First-principles data

PBEsol predicts that SnWO5 (Cc) (remark: doubtful) has an effective mass of electrons of 1.31 m_0.
PBEsol gives a 2D sheet of MoTe2 (remark: doubtful) an effective mass of electrons of 0.58 m_0.
r2SCAN predicts that InGaN2 (Cm) has an effective mass of electrons of 0.09 m_0.
PBEsol gives Li4NCl (R-3m) (-1% biaxial strain in the (0001) plane) an effective mass of electrons of 0.42 m_0.
r2SCAN+D4 gives AuSO3 (P21/m) an effective mass of electrons of 0.60 m_0.
r2SCAN+rVV10 predicts that Al2GaBAs4 (P-42m) (+2.4% biaxial strain in the (001) plane, other dimensions held) has an effective mass of electrons of 0.21 m_0.
PBE predicts that CsRbLi4Cl6 (C2/m) has an effective mass of electrons of 0.44 m_0.
revPBE+D3(BJ) predicts that a sheet of AuCl has an effective mass of electrons of 4.79 m_0.
PBEsol predicts that Mg4SSe2Te (Cm) has an effective mass of electrons of 0.19 m_0.
PBEsol gives Cs3ZnBr5 (I4/mcm) (-4.5% biaxial strain in the (001) plane, other dimensions held) an effective mass of electrons of 0.37 m_0.
LDA predicts that Rb2SrPbBr6 (P21/c) has an effective mass of electrons of 0.37 m_0.
PBE predicts that YTaBr2Cl6 (P1) (+1% uniaxial strain along [001]) has an effective mass of electrons of 2.21 m_0.